Calculated properties

Task: estimate the LAK with a full core hole on r²SCAN geometries result for an O atom (of a hydroxyl; neighbours Zn at 2.20 Å (which has 4 O), In at 2.21 Å (5 O), In at 2.26 Å (5 O); H at 0.975 Å; 0.97 Å from the defect) at interstitial H (charge +1; as a hydroxyl; nearest metals Zn at 2.6 Å, In at 2.6 Å, In at 2.7 Å, Zn at 2.9 Å and Zn at 3.1 Å) in reduced-density amorphous InGaZnO₄ (ρ = 5.24 g cm⁻³) (1 eV broadening, energy scale calibrated to ZnO's measured peak) (remark: such values missed their lab check; a learned potential made the glass).
Answer: photon energy at which the O K-edge absorption cross section first reaches 0.25 Mb 533.49 eV, spectral centroid Ec of the oxygen K-edge absorption in the range 528 to 548 eV 538.86 eV and E_peak of the O K-edge absorption (single peak) 535.5 eV